Calculations on the reaction Ru(MeCp)2(g) + 12 H2(g) → Ru(s) + 5/2 C2H4(g) + 7 CH4(g) with ωB97M-V with measured sublimation enthalpies (remark: this method missed its lab check) yield a 298 K reaction enthalpy of -6.30 eV. With LAK + Boltzmann transport, we obtain for Al-terminated D022 Al3Nb(001) with a flat, clean surface (1×1 surface unit cell) (remark: the same calculation in r2SCAN missed its lab check on pure metals) a diffuse scattering fraction 1 - p (0 for specular scattering) of 0.020, a dρ/d(1/t) per surface in the thick-film limit of 2.94 μΩ cm nm, an unrelaxed 1 − p, with p the Fuchs specularity parameter (0 for specular reflection) of 0.023 and a thickness-normalized surface resistivity contribution, Δρ·t per surface, thick film, hypothetical perfectly diffuse surface of 147.48 μΩ cm nm. With transition-state theory on HSE06-D3(BJ)//r2SCAN+rVV10, we obtain for the reaction SiCl2(g) + Cl* → SiCl3* (insertion in a surface bond) at a surface Ge atom next to Ge on Cl-covered Si(001)-2×1 (2.36 nm² cell) (remark: not checked against measurements) a lg(r/s⁻¹) per free surface site, gas → TS, 1 Torr, 400 °C of 2.1, a lg(r/s⁻¹) per free surface site, gas → TS, 1 Torr, 600 °C of 2.0, a lg(r/s⁻¹) per free surface site, gas → TS, 1 Torr, 800 °C of 2.0, a lg(r/s⁻¹) per free surface site, gas → TS, 1 Torr, 1000 °C of 1.9, a common logarithm of the rate constant in s⁻¹ for the adsorbed reactant to cross the barrier at 400 °C of 10.2 and a common logarithm of the rate constant in s⁻¹ for the adsorbed reactant to cross the barrier at 600 °C of 10.6. With transition-state theory on r2SCAN+rVV10, we obtain for the reaction [C2H5O]* + MoCl5 → Cl* + [C2H5O]MoCl4 at a full inhibitor layer of ethanol (bound by EtOH + OH* → C2H5O* + H2O; 5.4 per nm²) on amorphous Al2O3 with 7.2 OH per nm² (1.11 nm² cell, gas at 10 Pa) (remark: not checked against measurements; in the adsorbed product the ligand only bridges to the surface; one patch of a glass that a learned potential made; the slab has a lower form; with estimated vibrations) an Arrhenius activation energy of the gaseous product's desorption step, 400 °C of 1.21 eV, a log10 of the prefactor of desorption of the gaseous product in s⁻¹ at 400 °C of 20.9 and a log10(k_des/s⁻¹) of the gaseous product at 400 °C of 11.8. Calculations on perovskite SrHfO3 ((110) film at 0% biaxial strain, space group P-1) with r2SCAN+rVV10 (remark: not checked against measurements) yield a Hf-site ECoN of 6, a max. Hf displacement from ideal site of 0.00 angstrom and a max. O displacement from ideal site of 0.41 angstrom. With r2SCAN molecular dynamics, we obtain for one impact of a neutral 25 eV Ar atom on rearranged form of amorphous SiO2 with F (incident along the normal, aimed at a point 0.1 Å from the middle of the widest gap between the top atoms, on a line that passes 1.84 Å from F 0.5 Å below the top and 1.56 Å from O 1.2 Å below the top, slab at 0 K, depths below the host's highest atom, negative above it) (remark: the total energy wasn't well conserved; one trajectory, not a mean; a learned potential made the glass) an E_kin of the slab at 1.2 fs of 0.00 eV, an E_kin of the slab at 7.1 fs of 0.00 eV, an E_kin of the slab at 13 fs of 0.02 eV, an E_kin of the slab at 19.2 fs of 0.30 eV, an E_kin of the slab at 25.8 fs of 2.05 eV and an E_kin of the slab at 32.8 fs of 4.05 eV. Calculations on wurtzite AlN with Ga on 12.5% of the cation sites and Gd on 12.5% of the cation sites (stress-free, one quasi-random Al36Ga6Gd6N48 cell) with r2SCAN+rVV10 yield an average Born effective charge of N perpendicular to the c axis of -2.67 e and a mean Z*_33 of N (3 ∥ c) of -2.80 e. Calculations on Ru on Hf's site in monoclinic HfO2 (P21/c) (net spin 1 μB at charge -1 and 0 μB at charge -2) with HSE yield a mass-weighted structural difference ΔQ = (Σ m_i ΔR_i²)^½ between charge states -1 and -2 of 2.06 amu^½ Å and a maximum ionic displacement between the -1 and -2 charge states of 0.15 angstrom. Calculations on the reaction Mn* + Zn(CH3)2(g) → [1 Zn in Mn's place]* + Mn(CH3)2(g) at a top Mn atom (originally bonded to 5 O) on pristine MnO(100) surface (periodic surface cell, 1.35 nm² in area) with rev-vdW-DF2//r2SCAN+rVV10 (remark: not checked against measurements) yield a ΔE_conv of 2.32 eV. With r2SCAN+rVV10, we obtain for an inhibitor layer of CF3COOH (bound by CF3COOH → C2O2F3* + ½ H2) on clean (111) facet of Cu (0.7 molecules per nm² in a 1.48 nm² surface cell) a workfunction of 5.30 eV. Calculations on the (Al_Ga–O_i) defect complex in IGZO (P2/m, no. 10) (chemically ordered cations, lowest-energy relaxed structure in each charge state) with r²SCAN (remark: not checked against measurements) yield a lowest principal elastic dipole moment at charge 0 (positive sign: defect expands the lattice) of 3.2 eV, a middle principal value of the elastic dipole tensor P_ij at q = 0 (positive = expands the crystal) of 3.4 eV and a P_1 in the 0 charge state (elastic dipole principal values ordered P_1 ≥ P_2 ≥ P_3, positive for dilatation of the crystal) of 13.5 eV. Calculations on (Zn, Zr)-codoped w-AlN with Zn on 12.5% and Zr on 12.5% of cation sites (unstressed single-domain crystal, disorder represented by a single Al36Zn6Zr6N48 quasirandom cell) with LDA (remark: not checked against measurements) yield an elastic stiffness constant C11 of 333 GPa, an elastic stiffness constant C12 of 152 GPa, an elastic stiffness constant C13 of 127 GPa, an elastic stiffness constant C33 of 264 GPa and an elastic stiffness constant C44 of 96 GPa. Calculations on C on Si's site in beta-Si3N4 (P63/m) (charge -2, C1 symmetry) with r²SCAN (remark: the defect has a further local mode, which wasn't calculated) yield an average C–N bond length over 3 bonds to the defect C of 1.519 angstrom and a net μ_spin of 0 μB. Calculations on the initial uptake of bis(tert-butylimido)bis(dimethylamido)molybdenum with no inhibitor on bare Mo(110) surface versus a methylated amorphous SiO2 surface used to model SiOCH, with 2.8 Si-CH3 and 1.4 OH per nm² (under 10 Pa of precursor) with transition-state theory on r2SCAN+rVV10 (no better than guessing on published processes) (remark: this method missed its lab check on sticking probabilities; first steps on ideal surfaces, not a film's selectivity; one patch of a glass that a learned potential made; the slab may have a lower form; this approach missed its lab check on selectivity; uptake on Mo(110) may be too high) yield a log10 of the uptake rate ratio of Mo(110) to SiOCH at 150 °C of 0.0, a log10 of the uptake rate ratio of Mo(110) to SiOCH at 250 °C of 0.2 and a log10 of the uptake rate ratio of Mo(110) to SiOCH at 350 °C of 1.1. With LAK on r2SCAN geometries, we obtain for an In atom (neighbours O at 2.08, 2.12, 2.22 and 2.33 Å; nearest metal Zn at 3.25 Å; 2.24 Å from the defect) with the most spin in its sphere at an O vacancy (charge +1; the missing O was bonded to 4 In; nearest metals In at 2.2 Å, In at 2.2 Å, In at 2.3 Å, In at 2.3 Å and Ga at 3.8 Å) in amorphous In-Ga-Zn oxide (In:Ga:Zn = 3:1:1) (remark: a learned potential made the glass; it may ionize in a larger cell; this form is never the stable one in HSE06) a local s spin magnetization inside the PAW sphere of 0.137 electrons, a p contribution to the atom's net spin in its projector augmented-wave (PAW) sphere of 0.100 electrons and a n_d↑ − n_d↓ in the atom's PAW sphere of -0.002 electrons. With optB88-vdW//rev-vdW-DF2, we obtain for PF adsorbed on Co(0001) (remark: the same calculation in rev-vdW-DF2 missed its lab check) an E_f [HF(g)/PH3(g)/H2(g) reference] of -1.87 eV.